Computed values

## orthorhombic Ir$_{4}$Ag$_{2}$B$_{3}$ (iridium silver boride) in Amm2, No. 38
DFT-r2SCAN results
ρλ figure of merit along the worst transport axis: 42.5 ×10⁻¹⁶ Ω m²

## trigonal K$_{3}$ThU$_{2}$O$_{9}$ (potassium thorium uranium oxide) in P3m1, No. 156
r2SCAN+U results
atomic volume: 17 Å^3/atom